monoclinic (P21/c) Hf0.5Zr0.5O2 with Sc on 6.25% of the cation sites and compensating vacancies on 1.56% of the O sites, clamped to the polar phase's (001) plane at 0% biaxial strain, in its own lowest orientation, one quasi-random Hf15Zr15Sc2O63 cell
functional: r²SCAN+rVV10
mean Bader charge of Sc: 2.11 e
mean Bader charge of Hf: 2.72 e
mean Bader charge of Zr: 2.68 e
mean Bader charge of O: -1.35 e